Computed values

crystal; symmetry; theory; result
La2Ru2Si; C2/c, No. 15; r²SCAN; "La 5d projected DOS at the Fermi level (states/eV per La atom) 0.48; La 4f projected DOS at the Fermi level (states/eV per La atom) 0.062; Ru 4d projected DOS at the Fermi level (states/eV per Ru atom) 0.58; Si 3p projected DOS at the Fermi level (states/eV per Si atom) 0.43"
Mg5Pd2Pt; Pbam, No. 55; r²SCAN; "Pd 4d projected DOS at the Fermi level (states/eV per Pd atom) 0.11; Pt 5d projected DOS at the Fermi level (states/eV per Pt atom) 0.12"
LaYCuSi3; Fmmm; r²SCAN; "La 5d projected DOS at the Fermi level (states/eV per La atom) 0.52; La 4f projected DOS at the Fermi level (states/eV per La atom) 0.051; Y 4d projected DOS at the Fermi level (states/eV per Y atom) 0.66; Cu 3d projected DOS at the Fermi level (states/eV per Cu atom) 0.068; Si 3p projected DOS at the Fermi level (states/eV per Si atom) 0.096"
ordered Hf0.25Zr0.75Al2; R3m, No. 160; r²SCAN; "Hf 5d projected DOS at the Fermi level (states/eV per Hf atom) 0.46; Zr 4d projected DOS at the Fermi level (states/eV per Zr atom) 0.53; Al 3p projected DOS at the Fermi level (states/eV per Al atom) 0.023"
BaIr2Zn2B; P4/mmm, No. 123; r²SCAN; "Ba 5d projected DOS at the Fermi level (states/eV per Ba atom) 0.69; Ir 5d projected DOS at the Fermi level (states/eV per Ir atom) 0.23; Zn 3d projected DOS at the Fermi level (states/eV per Zn atom) 0.008; B 2p projected DOS at the Fermi level (states/eV per B atom) 0.15"
PuSn2Sb; P4/mmm; r2SCAN+rVV10; "Pu 6d projected DOS at the Fermi level (states/eV per Pu atom) 0.24; Pu 5f projected DOS at the Fermi level (states/eV per Pu atom) 1.44; Sn 5s projected DOS at the Fermi level (states/eV per Sn atom) 0.051; Sn 5p projected DOS at the Fermi level (states/eV per Sn atom) 0.29; Sb 5s projected DOS at the Fermi level (states/eV per Sb atom) 0.028; Sb 5p projected DOS at the Fermi level (states/eV per Sb atom) 0.27"
CaHf5N6; C2/m; r²SCAN; "Ca 3d projected DOS at the Fermi level (states/eV per Ca atom) 0.11; Hf 5d projected DOS at the Fermi level (states/eV per Hf atom) 0.42; N 2p projected DOS at the Fermi level (states/eV per N atom) 0.087"
Rb3PbPu3S8; R-3m; r2SCAN+rVV10; "Pb 6s projected DOS at the Fermi level (states/eV per Pb atom) 0.004; Pb 6p projected DOS at the Fermi level (states/eV per Pb atom) 0.015; Pu 6d projected DOS at the Fermi level (states/eV per Pu atom) 0.063; Pu 5f projected DOS at the Fermi level (states/eV per Pu atom) 2.64; S 3p projected DOS at the Fermi level (states/eV per S atom) 0.030"
Ni9RuGa2; P4/mmm, No. 123; r²SCAN; "Ni 3d projected DOS at the Fermi level (states/eV per Ni atom) 0.75; Ru 4d projected DOS at the Fermi level (states/eV per Ru atom) 0.55; Ga 4s projected DOS at the Fermi level (states/eV per Ga atom) 0.042; Ga 4p projected DOS at the Fermi level (states/eV per Ga atom) 0.18"
Cu8Zn2Si; C2/m, No. 12; r²SCAN; "Cu 3d projected DOS at the Fermi level (states/eV per Cu atom) 0.086; Zn 3d projected DOS at the Fermi level (states/eV per Zn atom) 0.007; Si 3p projected DOS at the Fermi level (states/eV per Si atom) 0.50"
RhCu2Zn3; Cmmm, No. 65; r²SCAN; "Rh 4d projected DOS at the Fermi level (states/eV per Rh atom) 0.64; Cu 3d projected DOS at the Fermi level (states/eV per Cu atom) 0.086; Zn 3d projected DOS at the Fermi level (states/eV per Zn atom) 0.012"
Y3Mn2Ga9; Immm; r²SCAN; "Y 4d projected DOS at the Fermi level (states/eV per Y atom) 0.38; Mn 3d projected DOS at the Fermi level (states/eV per Mn atom) 0.61; Ga 4s projected DOS at the Fermi level (states/eV per Ga atom) 0.021; Ga 4p projected DOS at the Fermi level (states/eV per Ga atom) 0.14"
Sc3Mg2Ru; Cmmm, No. 65; r²SCAN; "Sc 3d projected DOS at the Fermi level (states/eV per Sc atom) 0.43; Ru 4d projected DOS at the Fermi level (states/eV per Ru atom) 0.16"
Tl3BiPu3Se8; R-3m; r2SCAN+rVV10; "Tl 6s projected DOS at the Fermi level (states/eV per Tl atom) 0.005; Tl 6p projected DOS at the Fermi level (states/eV per Tl atom) 0.015; Bi 6s projected DOS at the Fermi level (states/eV per Bi atom) 0.00; Bi 6p projected DOS at the Fermi level (states/eV per Bi atom) 0.008; Pu 6d projected DOS at the Fermi level (states/eV per Pu atom) 0.085; Pu 5f projected DOS at the Fermi level (states/eV per Pu atom) 3.42"
Ta2Se3; P21/m, No. 11; r²SCAN; "Ta 5d projected DOS at the Fermi level (states/eV per Ta atom) 0.73; Se 4p projected DOS at the Fermi level (states/eV per Se atom) 0.12"
Mn4GaAl5; C2/m; r²SCAN; "Mn 3d projected DOS at the Fermi level (states/eV per Mn atom) 0.62; Ga 4s projected DOS at the Fermi level (states/eV per Ga atom) 0.026; Ga 4p projected DOS at the Fermi level (states/eV per Ga atom) 0.21; Al 3p projected DOS at the Fermi level (states/eV per Al atom) 0.21"
Mg2Pt5Sn; Pbam, No. 55; r²SCAN; "Pt 5d projected DOS at the Fermi level (states/eV per Pt atom) 0.10; Sn 5s projected DOS at the Fermi level (states/eV per Sn atom) 0.022; Sn 5p projected DOS at the Fermi level (states/eV per Sn atom) 0.16"
K3Cd2RhO6; C2/m, No. 12; r²SCAN; "Cd 4d projected DOS at the Fermi level (states/eV per Cd atom) 0.015; Rh 4d projected DOS at the Fermi level (states/eV per Rh atom) 0.97; O 2p projected DOS at the Fermi level (states/eV per O atom) 0.15"
ZrNb2Te6; C2/m; r2SCAN+rVV10; "Zr 4d projected DOS at the Fermi level (states/eV per Zr atom) 0.33; Nb 4d projected DOS at the Fermi level (states/eV per Nb atom) 0.47; Te 5s projected DOS at the Fermi level (states/eV per Te atom) 0.006; Te 5p projected DOS at the Fermi level (states/eV per Te atom) 0.17"
Mg4Zn3Ga; R-3m, No. 166; r²SCAN; "Zn 3d projected DOS at the Fermi level (states/eV per Zn atom) 0.005; Ga 4s projected DOS at the Fermi level (states/eV per Ga atom) 0.067; Ga 4p projected DOS at the Fermi level (states/eV per Ga atom) 0.47"
LaPt2In5; Immm, No. 71; r²SCAN; "La 5d projected DOS at the Fermi level (states/eV per La atom) 0.49; La 4f projected DOS at the Fermi level (states/eV per La atom) 0.11; Pt 5d projected DOS at the Fermi level (states/eV per Pt atom) 0.19; In 5s projected DOS at the Fermi level (states/eV per In atom) 0.056; In 5p projected DOS at the Fermi level (states/eV per In atom) 0.23"
Ba6NiAg2; P21/c, No. 14; r²SCAN; "Ba 5d projected DOS at the Fermi level (states/eV per Ba atom) 0.81; Ni 3d projected DOS at the Fermi level (states/eV per Ni atom) 0.16; Ag 4d projected DOS at the Fermi level (states/eV per Ag atom) 0.019"
NbRhZn2; Pmmn, No. 59; r²SCAN; "Nb 4d projected DOS at the Fermi level (states/eV per Nb atom) 0.65; Rh 4d projected DOS at the Fermi level (states/eV per Rh atom) 0.19; Zn 3d projected DOS at the Fermi level (states/eV per Zn atom) 0.010"
CuNbS3; Cmcm, No. 63; r²SCAN; "Cu 3d projected DOS at the Fermi level (states/eV per Cu atom) 0.059; Nb 4d projected DOS at the Fermi level (states/eV per Nb atom) 0.15; S 3p projected DOS at the Fermi level (states/eV per S atom) 0.040"